rhombohedral bismuth triselenide, Zn_Bi, at the chemical-potential limit giving the lowest formation energy, Δμ(Zn) = -1.66 eV, Δμ(Bi) = -1.09 eV (elemental references); r2SCAN+rVV10 with HSE06 band edges (remark: not checked against measurements); defect formation energy at the valence band maximum (q = +1): 1.36 eV; defect formation energy at the valence band maximum (q = -1): 1.03 eV; defect formation energy at mid-gap: 0.63 eV